Calculated properties

Calculations on a substitutional Ru atom in the top layer of Rh(110) with rev-vdW-DF2 yield a perpendicular height of ruthenium measured from the outermost atoms of the clean surface of -0.06 Å, an off-site displacement of Ru of 0.06 Å, a d_min(Ru–Rh) of 2.54 Å, a Bader effective charge of Ru of 0.16 e and a maximum host-atom displacement of 0.04 Å.